{"formula": "4H-SiC", "case": "vanadium-on-Si substitution adjacent to a C vacancy, on the hexagonal site of C and the hexagonal site of Si, net spin 2 μB at charge +1 and 1 μB at charge 0", "xc": "HISS", "remark": "the spin is unsure; such values missed their lab check", "reorganization energy in charge state +1, from the optimized geometry of charge state 0 [eV]": 0.57, "Huang–Rhys factor S for relaxation in charge state +1 from the geometry of charge state 0": 13, "effective phonon frequency ħΩ for charge state +1 in the +1/0 configuration coordinate diagram [meV]": 40, "reorganization energy in charge state 0, from the optimized geometry of charge state +1 [eV]": 0.56, "Huang–Rhys factor S for relaxation in charge state 0 from the geometry of charge state +1": 12, "effective phonon frequency ħΩ for charge state 0 in the +1/0 configuration coordinate diagram [meV]": 41}